Calculated properties

compound & functional & remark & result \\
\hline
a-Ge$_{33}$Se$_{34}$S$_{33}$ & r²SCAN with HSE06's shift & a learned potential made the glass & refractive index at 1550 nm 2.220 \\
amorphous 34.2Al$_2$O$_3$·36.2CaO·29.5BaO & r²SCAN+rVV10 & a learned potential made the glass & density ρ 3.705 g/cm^3; Young's modulus E 76.6 GPa; average cation coordination 5.16; mean bond length 2.245 Å; formation energy -3.23 eV/atom \\
amorphous 71TiO$_2$·29La$_2$O$_3$ & r²SCAN+rVV10 & a learned potential made the glass & density ρ 5.186 g/cm^3; Young's modulus E 99.3 GPa; average cation coordination 6.40; mean bond length 2.236 Å; formation energy -3.58 eV/atom \\
a-Al$_{0.78}$Mg$_{0.15}$Hf$_{0.07}$O$_{0.922}$N$_{0.359}$ & r²SCAN & a learned potential made the glass & static dielectric constant ε$_0$ 9.35 \\
a-Al$_{0.54}$Si$_{0.28}$B$_{0.18}$O$_{1.213}$N$_{0.285}$ & r²SCAN+rVV10 & a learned potential made the glass & density ρ 2.742 g/cm^3; Young's modulus E 124 GPa; average cation coordination 4.01; mean bond length 1.717 Å; formation energy -2.61 eV/atom \\
a-Hf$_{0.64}$Si$_{0.36}$O$_{0.918}$N$_{0.721}$ & r²SCAN & a learned potential made the glass & static dielectric constant ε$_0$ 16.0 \\
a-Ge$_{26}$Se$_{74}$ & r²SCAN with HSE06's shift & a learned potential made the glass & refractive index at 1550 nm 2.440 \\
amorphous Ge31Sb11Se42.9Te15.1 & r²SCAN+D3 & a learned potential made the glass & formation energy -0.119 eV/atom \\
amorphous 28.1Ga$_2$O$_3$·28.1In$_2$O$_3$·43.8ZnO & r²SCAN & a learned potential made the glass & static dielectric constant ε$_0$ 14.5 \\
a-Ge$_{47}$S$_{53}$ & r²SCAN with HSE06's shift & a learned potential made the glass & refractive index at 1550 nm 2.939 \\
amorphous Si89La11 oxynitride with 87% N & r²SCAN+rVV10 & a learned potential made the glass & density ρ 3.530 g/cm^3; Young's modulus E 202 GPa; average cation coordination 4.38; mean bond length 1.906 Å; formation energy -1.39 eV/atom \\
amorphous 9.3Nb$_2$O$_5$·18.6ZrO$_2$·72.1TeO$_2$ & r²SCAN+rVV10 & a learned potential made the glass & density ρ 5.223 g/cm^3; Young's modulus E 54.4 GPa; average cation coordination 4.63; mean bond length 1.992 Å; formation energy -1.86 eV/atom \\
amorphous 50Ta$_2$O$_5$·50Y$_2$O$_3$ & r²SCAN+rVV10 & a learned potential made the glass & density ρ 6.903 g/cm^3; Young's modulus E 108 GPa; average cation coordination 6.38; mean bond length 2.165 Å; formation energy -3.45 eV/atom \\
amorphous B62Al23Zr15 oxide & r²SCAN+rVV10 & a learned potential made the glass & density ρ 2.870 g/cm^3; Young's modulus E 68.8 GPa; average cation coordination 3.93; mean bond length 1.677 Å; formation energy -2.85 eV/atom \\
Co$_{50}$Fe$_{21}$Zr$_{17}$Nb$_{12}$ metallic glass & r²SCAN & a learned potential made the glass & density ρ 8.147 g/cm^3; mean coordination number (MCN) 12.4; mean bond length 2.703 Å; formation energy 0.0107 eV/atom \\
a-Ge$_{38}$Te$_{29}$Se$_{33}$ & r²SCAN & a learned potential made the glass & static dielectric constant ε$_0$ 15.7 \\